Computed values

According to LDA, a neutral rubidium vacancy (6-fold site) in rubidium lead bromide (Rb4PbBr6) (R-3c, rhombohedral) (44-atom simulation cell) has a M_tot per cell of 0.990 μ_B and a highest spin magnetic moment among all atomic sites of 0.072 μ_B. According to PET-OMat-S (machine-learned potential), lead tin sulfide (PbSnS2) (P-3m1, trigonal) has a mean atomic volume of 26.0 Å^3/atom. At the LDA level, a two-dimensional (2D) nanosheet of ZrSSe (Pmn21, orthorhombic) (number of layers: 3) shows a hole effective mass mh* harmonically averaged over directions of 0.179 m_0. At the PBEsol level, the (100) NaK2SbO4 surface (I-4, tetragonal) (t_film = 6.1 Å) shows an average nearest-neighbor distance of 2.113 Å, a film thickness t from the outermost nuclear positions of 4.724 Å and a min. internuclear distance of 1.875 Å. At the HISS level, the (110) surface of Ir3Ni (P4/mmm) (7.6 Å film) (remark: doubtful: it includes the strain energy of another functional's geometry) shows an E_surf of 3.59 J/m^2. According to PET-OMAD-S (machine-learned potential), a zinc substitutional on copper in Ag-Cu-Ga compound AgCu2Ga2 (P4/mbm, tetragonal) (1 in every 12 substituted) has an energy of substitution of 0.38 eV. According to r²SCAN+rVV10, the (11-20) surface of Ru4Rh3Ni (P-6m2) (4.0 Å film) has a calculated bandgap energy of 0.00 eV. At the MS-B86bl level, an aluminum substitutional on magnesium in Mg-Ta-Ru-Ir compound MgTaRuIr (F-43m, cubic) (1 in every 8 substituted) (remark: doubtful) shows an energy of substitution of -0.90 eV.